DFT results

## Al3CuLa3Si2 (space group No. 157), point defect Ga_Si, 1/6 substitution
SOGGA results
substitution energy: 0.4 eV

## Mn3GeC (space group No. 140)
HSE06 hybrid DFT results
remark: doubtful
density of states within about 0.4 eV of the Fermi level: 0.330 states/eV per atom
spin polarisation near the Fermi level: -37.74 %
largest spin moment on one atom: 3.841 μB

## LiBaGaP2 (space group C2/m), (100) surface, 16.2 Å film
HSE12 results
ionization energy: 3.8 eV

## RuAgKCl6 (space group No. 149), point defect Se_Cl, Se doping level: 5.56%
r2SCAN meta-GGA results
net spin moment of the cell: 5 μB
largest spin moment on one atom: 1.231 μB

## MnTe2S6 (space group C2/m), neutral Mn-on-Te antisite, 27-atom cell, from the pure elements
r²SCAN+rVV10 results
formation energy: -2.2 eV

## Ti5Rh4Pt (space group P4/mmm), (110) surface, 6.1 Å film
PET-OMat-S (machine-learned potential) results
surface energy: 1.9 J/m²

## MnCoTe2 (space group P-4m2)
rVV10 results
remark: doubtful
formation energy: 0.0 eV per atom

## Al4MoNb3 (space group No. 107)
DFT (PBEsol) results
formation energy: -0.2 eV per atom